When Pd3CuZn (Cmcm) is calculated with DFT (r2SCAN), the lattice parameter a is 4.097 Å, the unit-cell edge length b is 16.48 Å and the c is 4.100 Å.
When the (11-20) surface plane of rhombohedral ZrTi2VN4 (R-3m) (4.5 Å film) is calculated with DFT-PBEsol, the specific surface energy is 2.8 J m⁻².
We ran rMS-RPBEl on a S(i)⁰ center in monoclinic Sc4PSe2S (P2/m) (32-atom cell) and found that its density of electronic states g(E) within roughly 0.4 eV on either side of the Fermi level is 0.400 states/eV per atom.
We ran r2SCAN+D3(BJ) on monoclinic Ta2Pt3S2Se8 (C2/m) and found that its cell volume per atom is 21 Å³ per atom.
We ran DFT-PBEsol on the (1 0 0) surface plane of monoclinic La3GaSi (P2_1/m) (13.7 Å film) and found that its specific surface energy is 1.1 J m⁻².
We ran optB88-vdW on Ti substituting for Al in In4AlSb5 (I-4) (1 in 4) (remark: doubtful: the moment doesn't fit the electron count, so bands are partly filled on this k-mesh) and found that its M_tot per cell is 0.750 μB and its maximum atom-resolved spin moment is 0.640 μB.
We ran HSE06+D3 on monoclinic SnSSe (C2/m) and found that its average interlayer spacing is 6.259 Å.
When the (0 0 1) surface plane of triclinic Au8ZnAl2 (P-1) (19.8 Å film) is calculated with PET-OMAD-S (machine-learned potential), the specific surface energy is 1.0 J m⁻².
We ran DFT-PBEsol on Au substituting for Sb in chalcostibite CuSbS2 (Pnma) (1 in 8) (remark: doubtful) and found that its substitutional energy is 1.3 eV.
We ran rVV10 on a W(Mo) center (next to 5 Se and 1 Te) in triclinic NbMo3Se7Te (P1) (1 in 6) and found that its substitutional energy is 0.4 eV.
When a P(O) center (site 2 of 3) in thortveitite-type scandium pyrogermanate (1 in 21) is calculated with DFT (LDA), the computed gap between the highest occupied and lowest unoccupied levels is 0.561 eV.
We ran DFT (r2SCAN) on a nanosheet of rhombohedral Ti3VTe8 (R-3m) (1 layer) and found that its density of electronic states g(E) within roughly 0.2 eV on either side of the Fermi level is 0.492 states/eV per atom, its spin polarization near EF is 51.46 % and its maximum atom-resolved spin moment is 1.864 μB.